Computed values

r²SCAN gives triclinic Ba$_6$V$_{12}$O$_{37}$ (space group P1) a magnetic moment per atom of 0.0 μB per atom.
r²SCAN gives tetragonal Os$_4$CaNa$_2$P$_4$ (space group I4/mmm) a magnetic moment per atom of 0.0 μB per atom.
r²SCAN predicts that tetragonal RuZrBaGeO (space group P4/nmm) has a magnetic moment per atom of 0.0 μB per atom.
GGA-PBEsol predicts that cubic Rh$_7$Mg$_4$Ge$_6$ (space group Im$\bar{3}$m) has a magnetic moment per atom of 0.0 μB per atom.
r²SCAN+rVV10 gives triclinic Al$_2$Ga$_3$Zn$_4$CsTe$_3$Se$_9$ (space group P1) a magnetic moment per atom of 0.0 μB per atom.
HSE predicts that ilmenite-type SnCdO$_3$ has a magnetic moment per atom of 0.0 μB per atom.
r²SCAN predicts that Mn8AlSi7N16 (space group I-4) has a magnetic moment per atom of 0.0 μB per atom.
r²SCAN gives rhombohedral Ti$_8$PdAs$_4$Te$_8$ (space group R3m) a magnetic moment per atom of 0.0 μB per atom.
r²SCAN predicts that trigonal Al$_2$Fe$_3$N$_3$ (space group P$\bar{3}$m1) has a magnetic moment per atom of 0.0 μB per atom.
r²SCAN predicts that Fe10Si6B (space group P-31m) has a magnetic moment per atom of 1.0 μB per atom.
r²SCAN predicts that RuIr2Zn9 (space group R-3m) (remark: the magnetic order is undecided) has a magnetic moment per atom of 0.0 μB per atom.
r²SCAN gives monoclinic PtPdRu$_2$ (space group P2/m) a magnetic moment per atom of 0.0 μB per atom.
r²SCAN+rVV10 predicts that monoclinic MnBi$_2$Se$_4$ (space group C2/m) has a magnetic moment per atom of 0.0 μB per atom.
r²SCAN predicts that Zr3C2O2 (space group R-3m) has a magnetic moment per atom of 0.0 μB per atom.
GGA-PBEsol predicts that monoclinic LaLiO$_2$ (space group P2$_1$/c) has a magnetic moment per atom of 0.0 μB per atom.
r²SCAN gives tetragonal Ti$_2$Th$_2$La$_3$N$_8$ (space group I4/mmm) a magnetic moment per atom of 0.0 μB per atom.
r²SCAN predicts that orthorhombic Al$_5$Ir$_2$Ni$_5$Si$_3$ (space group Pmm2) has a magnetic moment per atom of 0.0 μB per atom.
r²SCAN+rVV10 gives hexagonal Bi$_3$PtSr$_5$ (space group P6$_3$/mcm) (remark: the magnetic order is undecided) a magnetic moment per atom of 0.0 μB per atom.
r²SCAN+rVV10 gives Ra5PS3 (space group Cm) a magnetic moment per atom of 0.0 μB per atom.
r²SCAN gives hexagonal GaAg$_5$ (space group P$\bar{6}$2m) a magnetic moment per atom of 0.0 μB per atom.
r²SCAN+rVV10 gives triclinic CrSn$_2$O$_{12}$P$_2$ (space group P$\bar{1}$) a magnetic moment per atom of 0.0 μB per atom.
r²SCAN gives V3B4S (space group P-6m2) a magnetic moment per atom of 0.0 μB per atom.
r²SCAN+rVV10 gives monoclinic RbSb (space group P2$_1$/c) a magnetic moment per atom of 0.0 μB per atom.
r²SCAN predicts that triclinic Ga$_7$AuGd$_8$O$_{24}$ (space group P$\bar{1}$) (remark: the magnetic order is undecided) has a magnetic moment per atom of 0.0 μB per atom.